DFT results

tellurobismuthite (dibismuth tritelluride) / r2SCAN with spin-orbit coupling / signed inversion gap at the r2SCAN level (positive if normal, negative if inverted) -0.30 eV